Crystal  Space group  System  Theory  Remark  Result  measured
Sc3SbTe6  -  sheet  PET-MAD-S 1.6+D3(BJ) (machine-learned potential)  -  formation energy -1.04 eV per atom  -
CuAu-I ordered InGaAs2  No. 115  -  DFT (PBEsol)  without LO-TO splitting  highest zone-center phonon 237 cm⁻¹  -
InNaO  No. 123  -  DFT (PBE)  -  formation energy -0.91 eV per atom  -
YInSi2O7  C2  -  rSCAN  -  hole mass (harmonic mean over directions) 2.480 m_e  -
Mo2O3Se3  No. 35  at 4 GPa  r2SCAN meta-GGA  -  volume 21.3 Å³ per atom  -
Zr2TiVSi4  No. 47  at 2.5 GPa  DFT (PBE)  -  lattice constant a 3.684 Å; lattice constant b 4.502 Å; lattice constant c 7.549 Å; density 5.221 g/cm³; mean distance to the nearest neighbour 2.587 Å; shortest distance from Ti to its first shell of neighbours 2.539 Å  -
RbNbSe3  No. 38  -  DFT (PBEsol)  doubtful  shear modulus (Hill average) 12.28 GPa; Young's modulus (Hill average) 32.91 GPa; Poisson's ratio (Hill average) 0.340; longitudinal speed of sound in a polycrystal 3.157 km/s; transverse speed of sound in a polycrystal 1.555 km/s; elastic Debye temperature 172.9 K  -
BaTiO3  Amm2  -  DFT (PBE)  -  theoretical band gap 2.33 eV  BaTiO3 (P4mm): band gap 3.23 eV